InGaZnO4 (amorphous, quench rate = 3 K/ps), Zn atom (bonded to 3 O; to 4 O without the defect; 2.54 Å from the defect) at interstitial H (charge -1; as a hydroxyl; nearest metals Zn at 2.5 Å, Zn at 2.6 Å, Ga at 2.7 Å, Zn at 2.8 Å and Ga at 3.2 Å) by r2SCAN (remark: not checked against measurements; a learned potential made the glass; metals trap two of the electrons, and in HSE06 such forms are almost never as stable as charge +1; includes a lasting rearrangement of the glass; without the cell's charged background, about 0.2 eV higher per unit of positive charge; with the core hole its sign may differ) → ΔEB(Zn 1s, initial state) with respect to the pristine-film Zn average 0.90 eV, defect-induced initial-state shift in the Zn 1s binding energy of the same atom 0.76 eV